formula & space group & case & method & remark & result \\
\hline
the gas-phase reaction Ti(C5Me5)Cl3 → Ti(C5Me5)Cl2 + Cl & - & - & a collision-limit estimate on PBE0-D3(BJ) & not checked against measurements & upper-limit estimate of log10(k∞ / s⁻¹) at T = 200 °C -22.6; upper-limit estimate of log10(k∞ / s⁻¹) at T = 300 °C -15.7; upper-limit estimate of log10(k∞ / s⁻¹) at T = 400 °C -10.8 \\
fluorinated α-Al2O3(0001), with 15.3 bridging F per nm² & - & recoil ejection of AlF from the surface, kick along the outward normal to the group AlF as a whole with ligands that it shared with its neighbours, which has 3 Al-O, 2 Al-F and 1 F-Al bonds to the surface and whose Al lies 0.84 Å below the highest atom, 1.37 nm² cell at 0 K, one trajectory after a recoil of 7.416 eV & r2SCAN molecular dynamics & may be off, as the trajectory didn't conserve energy well & force on the AlF group directed back towards the surface at 9.66 fs 5.70 eV/Å; force on the AlF group directed back towards the surface at 23.48 fs 2.99 eV/Å; force on the AlF group directed back towards the surface at 39.44 fs 1.86 eV/Å; force on the AlF group directed back towards the surface at 59.3 fs -0.43 eV/Å; force on the AlF group directed back towards the surface at 77.01 fs 1.91 eV/Å; force on the AlF group directed back towards the surface at 106.74 fs -1.19 eV/Å \\
polar orthorhombic (Pca21) ZrO2 with Co on 6.25% of the cation sites and compensating vacancies on 3.12% of the O sites & - & σ = 0, Zr30Co2O62 SQS (one configuration), monodomain, direction 1 = longest axis, direction 3 = +P defined from the fluorite structure & PBEsol & not checked against measurements & elastic constant C11 313 GPa; elastic constant C22 341 GPa; elastic constant C33 350 GPa; elastic constant C23 119 GPa; elastic constant C13 103 GPa; elastic constant C12 124 GPa \\
free-standing HfO2 slab (parent phase: polar orthorhombic Pca21, orientation: (111), cation layers: 5) & - & polar axis c, in-plane lattice relaxed, with areas as cut, with 1 × (OH⁻ added on the positive face and H⁺ added on the negative face) per 45 Å² cell & LDA on r2SCAN+rVV10 geometries & not checked against measurements & surface energy (mean of both faces, relative to the crystal and free H2O at 0 K) 1.0 J m⁻²; relative energy ΔE taking the bulk m-phase (P21/c) and isolated H2O at 0 K as zero 338.7 meV per cation; E(parent bulk) − E(monoclinic P21/c bulk) 48.6 meV per cation; ΔE_rxn per pair of charges added to the faces (clean-slab reference, H2O consumed, exothermic if negative) -3.123 eV \\
bare buckled-dimer Si(100)-p(2×2) surface & - & band of the N-C stretch of CH3 bonded to N (mixed with the rock of CH3 bonded to N; N-C stretch of CH2 bonded to C and N; the higher in wavenumber of 2 such; one mode per cell) at the reacting site after the step Hf(NEtMe)4 → Hf(NEtMe)3* + NEtMe*, cell covering 1.2 square nanometres & PBEsol & the product may have lower forms & harmonic normal-mode frequency 1154 cm^-1 \\
atomic O on the bare (110) face of rutile TiO2 & - & surface coverage 0.87 /nm² & ωB97M-V//r2SCAN+rVV10 & not checked against measurements; depends on the slab's thickness & adsorption energy (negative if bound) -1.76 eV; E_ads (vs. ½ O2) 0.91 eV \\
pristine Cu(111) & - & 1,3-diisopropylimidazol-2-ylidene adsorbed, cell footprint 1.48 nm² & optB88-vdW//r2SCAN+rVV10 & not checked against measurements & adsorption energy for molecular (undissociated) adsorption, negative if favourable -2.10 eV \\
gaseous MoF2 & - & name: molybdenum difluoride & CCSD(T)//ωB97X-D3(BJ) & not checked against measurements & first vertical ionization energy 8.99 eV; first adiabatic ionization energy 8.84 eV; EA_vert 1.06 eV \\
reduced-density amorphous InGaZnO4 (ρ = 5.24 g cm⁻³) & - & O atom (of a hydroxyl; neighbours In at 2.14 Å (which has 5 O), In at 2.16 Å (5 O), Zn at 2.26 Å (5 O); H at 0.984 Å; 0.98 Å from the defect) at interstitial H (charge +1; as a hydroxyl; nearest metals In at 2.6 Å, Zn at 2.6 Å, Ga at 2.7 Å, In at 2.8 Å and Zn at 2.8 Å) & r2SCAN ΔSCF & a learned potential made the glass; without the cell's charged background, about 0.2 eV higher per unit of positive charge & O 1s chemical shift in binding energy, referenced to the average of all O sites in the defect-free film 1.69 eV \\
m-ZrO2 & - & ruthenium substituting for zirconium (Ru_Zr), net magnetization 2 μB (q = 0), 1 μB (q = -1) & HSE06 & - & ΔQ (0/-1) 1.41 amu^½ Å; peak atomic displacement for the 0/-1 charge-state pair 0.13 angstrom \\
the reaction 27/4 RhSi(s) + [RhCl3]2(g) → 7/4 Rh5Si3(s) + 3/2 SiCl4(g) & - & - & r2SCAN+rVV10//rev-vdW-DF2 & this method missed its lab check, putting depositions too far uphill & ΔEel for the reaction -7.41 eV; ΔG at 200 °C with each gas at 1 bar -7.65 eV; ΔG at 300 °C with each gas at 1 bar -7.70 eV; ΔG at 400 °C with each gas at 1 bar -7.74 eV \\
B-Ta2O5 & C2/c & F on O's site, on the 8f site with 2 Ta neighbours at a mean 1.92 Å & HSE06 & this method missed its lab check on levels & luminescence band width at room temperature for capture of a hole by the defect with charge 0 0.60 eV \\